Computed values

compound, space group, system, functional, remark, result
Y4BiTe2S, Imma, -, SevenNet-0 (machine-learned potential), doubtful: the cell and its end members may not have kept one structure, "E_mix (ref. Y4BiTe3 and Y4BiS3, both Cmmm) 74.10 meV per atom"
CaCu4As2, R-3m, "Zn substituting for Cu (next to 4 As and 6 Cu), 1 in 16", GAM, doubtful: it includes the strain energy of another functional's geometry, ΔE_sub 0.17 eV
Pd6ZnBi, P4/mmm, "lead substitutional on bismuth, substitution level 1/4", MACE-MPA-0 (machine-learned potential), -, ΔE_sub 0.09 eV
LaIrGe, P213, "(0 0 1) surface, 9.7 Å thick film", HSEsol+SOC, -, DOS near EF (about ±0.2 eV) 0.460 states/eV per atom
Ti4Ta3VN4, I4mm, -, SevenNet-0 (machine-learned potential), -, Debye temperature derived from elastic moduli 423.1 K
HfSn2SiO8, Immm, "neutral vacant tin site, 24-atom supercell", r2SCAN, -, net spin magnetisation per cell 3.998 Bohr magnetons; largest local spin magnetic moment μ_spin 0.501 Bohr magnetons
PbClBr, Pnma, -, LDA, doubtful: it includes the strain energy of another functional's geometry, formation energy -1.25 eV per atom
In3Ga3As4Sb2, Pm, "selenium substitutional on arsenic (site 4 of 4), substitution level 1/8", r2SCAN+SOC, doubtful: it includes the strain energy of another functional's geometry, ΔE_sub 0.09 eV
W4Ni9, R-3m, "neutral vacant tungsten site (16-fold site), supercell of 52 atoms, under nickel-rich conditions", HSE06, doubtful: it includes the strain energy of another functional's geometry, defect formation energy 3.86 eV
SrAgP, P63/mmc, "(11-20) surface, 8.7 Å thick film", HISS, doubtful: it includes the strain energy of another functional's geometry, specific surface energy 0.92 J/m2
GaBAs2, P3m1, "cadmium substitutional on gallium, substitution level 1/9", HSE06, "doubtful: the k-points may have missed a band edge, or a crossing of bands", calculated width of the largest electronic gap close to EF 0.617 eV
AuBiO2, P21/m, "(001) surface, 11.8 Å film", PBEsol, -, CBM depth below vacuum 3.41 eV
Hg2Zn3S4Se, I-4m2, -, PET-OMat-S (machine-learned potential), -, lowest optical phonon frequency at Γ (imaginary shown as negative) 28.69 cm⁻¹
HfTiMo2N2, Imma, -, LDA, -, DOS near EF (about ±0.4 eV) 0.504 states/eV per atom
Ge2Si, Cm, "neutral vacant germanium site (site 4 of 8), supercell of 72 atoms, under germanium-rich conditions", LDA, doubtful: it includes the strain energy of another functional's geometry, defect formation energy 2.91 eV
Ru2Pt2CuAgAl12, I4mm, -, r2SCAN, -, calculated band gap 0.00 eV